- interstitial H near the interface of amorphous Al2O3 on amorphous InGaZn4O7, 3.9 Å into the amorphous InGaZn4O7 from interface 2, bonded to 1 O at charge +1, bonded to 1 In + 1 Zn at charge -1: HSE06 hybrid DFT (remark: one site in one model; a metastable level; its depth differs with its charge; this method missed its lab check; includes rebonding) vertical level above valence band of amorphous InGaZn4O7 (charge 0 to -1) 2.78 eV, relaxation energy after the vertical transition (charge 0 to -1) 1.56 eV, mass-weighted displacement ΔQ between the charge states (0/-1) 14.7 amu^½ Å
- In replacing Hf near the interface of an amorphous HfO2 layer on amorphous InGaZn4O7, site in the amorphous HfO2 film, 1.1 Å off interface 1, CN = 7 (O): HSE06 hybrid DFT (remark: one site in one model; the glass itself may hold the carrier; this method missed its lab check) vertical level above valence band of amorphous InGaZn4O7 (charge 0 to -1) 1.90 eV, relaxation energy after the vertical transition (charge 0 to -1) 1.39 eV, mass-weighted displacement ΔQ between the charge states (0/-1) 5.2 amu^½ Å